DFT results

Y₂Hf₂Co₃ (R3̄m) was studied in r2SCAN, where its enthalpy of formation equals -0.22 eV atom⁻¹. ScCoSiC (Pmc2₁) was studied in r2SCAN+rVV10, where its enthalpy of formation equals -0.15 eV atom⁻¹. CuInGe₂O₆ (R3) was studied in LDA (remark: doubtful: it includes the strain energy of another functional's geometry), where its enthalpy of formation equals -1.74 eV atom⁻¹. Cs6RbKAg4P4 (Cm) was studied in r2SCAN (remark: doubtful: it includes the strain energy of another functional's geometry), where its enthalpy of formation equals -0.40 eV atom⁻¹.